Simulation summary

compound; symmetry; method; remark; energy of formation [eV per atom]; measured
Au3CuInBi; P3m1; LDA; doubtful: it includes the strain energy of another functional's geometry; 0.04; -
CuInTe2; Pmn21; mBEEF; doubtful: the cell isn't fully relaxed; -0.31; CuInTe2 (I-42d): formation enthalpy -107.1 kJ/mol
TaNbW2; Pmmm; rSCAN; doubtful: it includes the strain energy of another functional's geometry; -0.05; -
Cr2Ni2AgAu3; Fmmm; rVV10; doubtful: it includes the strain energy of another functional's geometry; 0.21; -
Cd2Pb2SeTe3; Amm2; r2SCAN; -; -0.42; -
Mg6GeO8; Fm-3m; r2SCAN+rVV10; doubtful: it includes the strain energy of another functional's geometry; -2.88; -
MgSc2N; P63/mmc; MACE-MPA-0 (machine-learned potential); -; -0.96; -
cubic perovskite KYbF3; -; SevenNet-l3i5 (machine-learned potential); -; -3.67; -
MgPb2SnTe3S; Pm; PBEsol; -; -0.50; -
V2Ir3Cd; P4/mmm; PET-OMAD-S (machine-learned potential); -; -0.33; -
Cs2SnF2I4; I4/mmm; BEEF-vdW; -; -1.68; -
P2S2Se; Immm; PBEsol; -; 0.04; -
Mg5TaO6; C2/m; PBEsol; doubtful: a missing or small moment may come from starting with too little spin, or none; -2.31; -
Ni2Pd2SbAs; P4mm; SevenNet-l3i5 (machine-learned potential); -; -0.36; -
Ba4Zr3O10; I4/mmm; HSE06; -; -3.39; -
Co5Ni3Ag2; Amm2; SevenNet-l3i5 (machine-learned potential); -; 0.25; -
Ag3GaTe4; I-42m; vdW-DF-cx; doubtful: it includes the strain energy of another functional's geometry; 0.04; -
Zr8Cr; I4/mmm; mBEEF; doubtful: it includes the strain energy of another functional's geometry; 0.17; -
Hf2TiCrN4; Pmm2; SevenNet-l3i5 (machine-learned potential); -; -1.40; -
CuY2PSe2; I-4m2; LDA; -; -1.02; -
TlHBr2; I4/mcm; RPA@r2SCAN; -; -0.66; -
Co4CuSn5; P4/mmm; optB86b-vdW; doubtful: it includes the strain energy of another functional's geometry; 0.15; -
Mo3Se2Te4; P3m1; rev-vdW-DF2; -; -0.36; -
Co6NiGe4; P3m1; optB86b-vdW; -; -0.14; -